Calculated properties

Compound & Case & Theory & Remark & Result \\
\hline
isolated slab with 7 metal-atom layers built from bulk antipolar Pbca Hf$_{0.5}$Zr$_{0.5}$O$_{2}$ in the (201) orientation & orientation given in the axes of a 10.0 × 5.2 × 5.1 Å cell, Hf planes alternating with Zr planes, both faces clean & r2SCAN+rVV10 & not checked against measurements; the k-mesh can miss a band edge & electron affinity (from the bulk band edge, face with the higher vacuum level) 1.97 eV; electron affinity (from the bulk band edge, face with the lower vacuum level) 1.93 eV \\
substrate-free ZrO$_{2}$ film 8 cation layers thick, cut parallel to the (011) plane of the monoclinic P21/c crystal & 1 substitutional (NH)_O per 38 Å² of each surface & one-shot HSE06 on r2SCAN+rVV10 orbitals and geometries & not checked against measurements; sensitive to the arrangement of H; the k-mesh can miss a band edge & electron affinity (from the bulk band edge, mean of both faces) 1.75 eV \\
a free-standing (011) film of 8 cation layers cut from monoclinic (P21/c) HfO2 & with 1 × (O added as a peroxide) on each face per 37 Å² cell & r2SCAN+rVV10 & not checked against measurements; the k-mesh can miss a band edge & electron affinity (from the bulk band edge, mean of both faces) 3.13 eV \\
free-standing (001)-cut slab of Pbca TiO$_{2}$ (brookite) containing 6 layers of metal atoms & each surface loses 1 O per 50 Å² cell and gains 2 F per O lost, hkl referred to a 9.2 × 5.4 × 5.1 Å cell & one-shot HSE06 on r2SCAN+rVV10 orbitals and geometries & not checked against measurements; one-shot gaps come out too wide in this compound; the k-mesh can miss a band edge & electron affinity (mean of both faces) 4.21 eV; calculated band gap (counting any surface states) 4.24 eV \\
a free-standing (100) film of 6 cation layers cut from θ (C2/m) Al2O3 & indexed on a 11.8 × 2.9 × 5.6 Å cell, at +2% biaxial strain, bare & r2SCAN+rVV10 & not checked against measurements; the k-mesh can miss a band edge & electron affinity (from the bulk band edge, mean of both faces) 1.62 eV \\
freestanding 6-cation-layer ($\bar{2}$01) slab cleaved from bulk C2/m β-Ga$_{2}$O$_{3}$ & indexed on a 12.2 × 3.0 × 5.8 Å cell, 2×1 cell, with 2 × (O replaced by NH) on each face per 45 Å² cell & one-shot HSE06 on r2SCAN+rVV10 orbitals and geometries & not checked against measurements; sensitive to the arrangement of H; the k-mesh can miss a band edge & electron affinity (from the bulk band edge, mean of both faces) 3.71 eV \\
a free-standing (110) film of 10 cation layers cut from rock salt (Fm-3m) MgO & bare & r2SCAN+rVV10 & not checked against measurements; the k-mesh can miss a band edge & electron affinity (from the bulk band edge, mean of both faces) 0.06 eV \\